DFT results

With DFT (PBEsol), we obtain for Ir₃PdGeSi₃ in Pm a mean distance from the Ir site to its 10 nearest neighbours of 2.655 Å.

Calculations on Pt₂CoIrSi₄ (platinum cobalt iridium silicide) in Pm with DFT (PBE) yield a mean distance from the Ir site to its 10 nearest neighbours of 2.658 Å.

With DFT (PBE), we obtain for IrPdNi₂Si₄ (iridium palladium nickel silicide) in Pm a mean distance from the Ir site to its 10 nearest neighbours of 2.581 Å.

With DFT (PBEsol), we obtain for NiIrGeSi in Pm a mean distance from the Ir site to its 10 nearest neighbours of 2.609 Å.

Calculations on Ir₂Pt₂GeSi₃ in Pm with DFT (PBEsol) yield a mean distance from the Ir site to its 10 nearest neighbours of 2.660 Å.

Calculations on PtIr2NiSi4 in Pm with DFT (PBEsol) yield a mean distance from the Ir site to its 10 nearest neighbours of 2.601 Å.

Calculations on TiPt₂IrSi₄ (titanium platinum iridium silicide) in Pm with DFT (PBE) yield a mean distance from the Ir site to its 10 nearest neighbours of 2.659 Å.